{"compound": "tetragonal potassium zinc fluoride (K2ZnF4)", "space_group": "No. 139", "method": "DD-r²SCANH with spin-orbit coupling", "excess of the smallest direct bandgap over the fundamental bandgap at the DD-r2SCANH level [eV]": 1.19}
{"compound": "tetragonal potassium lithium telluride (KLiTe)", "space_group": "No. 129", "method": "DD-r²SCANH with spin-orbit coupling", "excess of the smallest direct bandgap over the fundamental bandgap at the DD-r2SCANH level [eV]": 0.00}
{"compound": "monoclinic ClF2Li", "space_group": "No. 12", "method": "DD-r²SCANH", "excess of the smallest direct bandgap over the fundamental bandgap at the DD-r2SCANH level [eV]": 0.01}